{"compound": "TiN", "space_group": "Fm-3m", "system": "cleavage through a sheet of Cl on N sites in the (100) plane, 2.79 Cl per nm² or 1 per 4 primitive cells of the plane, neutral cell, cut between atomic planes 2.12 Å apart, with Ti and N outermost on both sides", "method": "r2SCAN+rVV10 on r2SCAN geometries", "remark": "not checked against measurements", "change in the relaxed work of separation per Cl atom (its segregation energy from the crystal to the new surface, negative if it embrittles) [eV]": -4.47, "relative change in the relaxed work of separation (from the pure crystal's) [%]": -55.9, "relaxed work of separation (both faces together) [J/m²]": 1.577}